Calculations on ordered Na0.5Li0.5CaCl3 (space group R3) with derived from a switching path (energies and Berry phases in r2SCAN) yield an intrinsic coercive field relative to the depolarization field P/ε_0 of 6.17 % and a polar well depth as a percentage of the barrier height of 100 %.